{"formula": "W₂TeSe₃", "sg": "#156", "xc": "DFT-LDA", "remark": "doubtful: it includes the strain energy of another functional's geometry", "energy of mixing from WTe2 and WSe2 in the P63/mmc structure [meV/atom]": 22.18}